Simulation summary

formula	system	functional	remark	result
gaseous SiFBrI2	name: bromofluorodiiodosilane	PBE0-D3(BJ)//ωB97X-D3(BJ)	-	IE_v 9.52 eV; ionization energy (adiabatic) 9.39 eV
gaseous Si(OH)(OMe)3	name: hydroxytrimethoxysilane	ωB97M-V//ωB97X-D3(BJ)	not checked against measurements	IE_v 10.53 eV; ionization energy (adiabatic) 9.69 eV
gaseous Fe(OH)	name: hydroxoiron	PBE0-D3(BJ)//ωB97X-D3(BJ)	not checked against measurements; a ground state's spin is unsure	IE_v 7.72 eV; ionization energy (adiabatic) 7.60 eV; EA_v 1.01 eV; adiabatic EA 1.09 eV
gaseous Ge(allyl)Me3	name: (allyl)trimethylgermane	ωB97M-V//ωB97X-D3(BJ)	not checked against measurements	IE_v 8.72 eV; ionization energy (adiabatic) 7.95 eV
gaseous Al(allyl)3	name: tris(allyl)aluminium	B2GP-PLYP-D3(BJ)//ωB97X-D3(BJ)	not checked against measurements	IE_v 8.08 eV; ionization energy (adiabatic, cation rearranged) 7.65 eV; adiabatic EA (anion rearranges during geometry optimization) 0.25 eV; vertical detachment energy of the rearranged anion 1.26 eV
gaseous MgH(vinyl)	name: hydrido(vinyl)magnesium	B2GP-PLYP-D3(BJ)//ωB97X-D3(BJ)	not checked against measurements	IE_v 9.21 eV; ionization energy (adiabatic) 8.53 eV; adiabatic EA 0.15 eV; anion vertical detachment energy 0.66 eV
gaseous Rh(SiH3)	name: (silyl)rhodium	r²SCAN-D4//ωB97X-D3(BJ)	not checked against measurements	IE_v 8.47 eV; ionization energy (adiabatic, cation rearranged) 7.32 eV; EA_v 1.33 eV; adiabatic EA 1.46 eV; anion vertical detachment energy 1.54 eV
gaseous AsCl2(NEt2)	name: dichloro(diethylamino)arsine	ωB97M-V//ωB97X-D3(BJ)	not checked against measurements	IE_v 8.87 eV; adiabatic EA 1.35 eV; anion vertical detachment energy 3.15 eV